formula	space group	system	experimental value	functional	remark	result
rhombohedral F6MoNi	#148	-	-	GW (G0W0@r2SCAN)	-	calculated minimum direct band gap 2.753 eV
monoclinic Bi2O7Sr2	#12	-	-	evGW0@r2SCAN	-	calculated minimum direct band gap 3.400 eV
MgGeP2	I-42d	at 3 GPa	MgGeP2 (sphalerite, F-43m) at ambient pressure: band gap 2.0 eV	r2SCAN	-	calculated minimum direct band gap 1.613 eV
orthorhombic O4Pb3	#55	at 3 GPa	-	r2SCAN	-	calculated minimum direct band gap 1.799 eV
monoclinic InKP2S7	#5	-	-	r2SCANh	-	calculated minimum direct band gap 3.193 eV
triclinic C4H5N3O5	#2	-	-	RS-DDH	-	calculated minimum direct band gap 4.998 eV
tetragonal Ba4CaO5	#87	in the Sr4CaO5 lattice	-	B1WC	-	calculated minimum direct band gap 3.240 eV
Sc4C3	I-43d	-0.8% biaxial strain in the (110) plane	-	HSE06	-	calculated minimum direct band gap 0.981 eV; strain energy 1.395 meV atom⁻¹; mean in-plane normal stress in the tension-positive convention -2.028 GPa
NaBaAgGeS4	I-4	-	-	HSE06	-	calculated minimum direct band gap 2.784 eV; hole effective mass m_h* harmonically averaged over directions 1.028 mₑ
cubic P4Sn3	#215	(111) plane strained biaxially by +0.8%	-	DD-RSH-CAM	-	calculated minimum direct band gap 1.406 eV; optical transition energy (median) 4.119 eV
monoclinic Cd3S2Te	#8	-	-	HSE06	-	calculated minimum direct band gap 1.379 eV; hole effective mass m_h* harmonically averaged over directions 0.334 mₑ
hexagonal Al2BaGa2O7	#176	at 4.5 GPa	-	TASK	-	calculated minimum direct band gap 6.644 eV
monoclinic C6H2Br4	#14	-	-	LDA	-	calculated minimum direct band gap 3.188 eV
monoclinic Ag2CaLa2Se6Sr	#6	in the SrCaLa2Ag2Te6 lattice	-	r2SCAN0	-	calculated minimum direct band gap 3.096 eV
triclinic C3H3N7S3	#2	at 3 GPa	-	rVV10	doubtful: the cell isn't fully relaxed	calculated minimum direct band gap 0.569 eV
triclinic Ag2BaSe3SnTe	#1	(001) plane strained biaxially by -3%	-	ωB97X	-	calculated minimum direct band gap 5.212 eV; optical transition energy (median) 9.742 eV
ScGa3Al3N7	Cm	-4.5% uniaxial strain along [010]	-	HSE06	-	calculated minimum direct band gap 3.958 eV
monoclinic HgPb5Se6	#12	(001) plane strained biaxially by +1.5%	-	vdW-DF	-	calculated minimum direct band gap 1.041 eV
monoclinic C18H10Cl2O2S2	#14	-	-	TM	-	calculated minimum direct band gap 1.243 eV
triclinic C16H24Cl2N2O4	#2	(001) plane strained biaxially by -1%	-	HISS	-	calculated minimum direct band gap 2.957 eV
monoclinic Ag2Se3Si	#9	-	-	HSE06	-	calculated minimum direct band gap 1.476 eV
triclinic AsSc3Te4Zn	#1	-	-	AK13	-	calculated minimum direct band gap 2.147 eV
rhombohedral In3O6Sc	#148	under +5.4% shear between [11-20] and [0001]	-	HSE06	-	calculated minimum direct band gap 3.575 eV
rhombohedral CrLaS3	#148	-	-	PBEsol	-	calculated minimum direct band gap 0.399 eV